First-principles data

| Compound | Method | Remark | Result |
|---|---|---|---|
| Ti/Ta(110) (single adatom) | RPBE | the same calculation in r2SCAN+rVV10 missed its lab check on barriers; functionals disagree on its spin | lowest hopping diffusion barrier 0.246 eV |
| N/Ag(111) (single adatom) | r²SCAN+rVV10 | this method missed its lab check on barriers | lowest hopping diffusion barrier 0.281 eV |
| a single Cu adatom on bare InAs(110) | PBEsol | the same calculation in r2SCAN+rVV10 missed its lab check on barriers; the adatom is metastable, as it's lower once it enters or rearranges the surface | lowest hopping diffusion barrier 0.265 eV; adatom migration barrier for hopping in the second most favourable direction 0.988 eV |
| lone molybdenum adatom on a pseudomorphic Co monolayer film on Ru(0001) | r²SCAN+rVV10 | not checked against measurements; a lower route may have been missed; the adatom is metastable, as it's lower once it enters or rearranges the surface; it may sink or react before it hops; it's partly embedded in the top layer; the program warned about an electronic state; the added element's arrangement is assumed | lowest hopping diffusion barrier 0.892 eV; energy barrier for the exchange mechanism with a surface atom 0.662 eV |
| Ni/W(110) (single adatom) | PBEsol | the same calculation in r2SCAN+rVV10 missed its lab check on barriers | lowest hopping diffusion barrier 0.505 eV |
| single Cu adatom on a 1-ML pseudomorphic Cu film on Ir(111) | PBEsol | not checked against measurements; the added element's arrangement is assumed | lowest hopping diffusion barrier 0.107 eV |
| adsorbed Ru monomer on ML 1T-HfS2 | PBEsol | the same calculation in r2SCAN+rVV10 missed its lab check on barriers; assumes that the spin changes freely along the path | lowest hopping diffusion barrier 1.091 eV |
| single W adatom on clean InP(110) | HSE06//r²SCAN+rVV10 | the same calculation in r2SCAN+rVV10 missed its lab check on barriers; the adatom is metastable, as it's lower once it enters or rearranges the surface; it may sink or react before it hops; it lies within the top layers, so is no ordinary adatom; the program warned about an electronic state; assumes that the spin changes freely along the path | lowest hopping diffusion barrier 0.871 eV |